According to DD-PBE0 on HSE06 geometries, interstitial H next to interstitial H in cubic Y2O3 [Ia-3] (charge -1, spin 1/2, about C3 symmetry, nucleus: Y with 6 O at 2.27 to 2.31 Å, 4.36 Å from the atom with the most spin, mean of 3 alike) (remark: this charge is never the stable one; the isotropic part lacks core polarization) has a ⁸⁹Y Fermi contact coupling a$_{iso}$ of -2.82 MHz and an anisotropic ⁸⁹Y hyperfine parameter b (A∥ = a + 2b) of -0.43 MHz.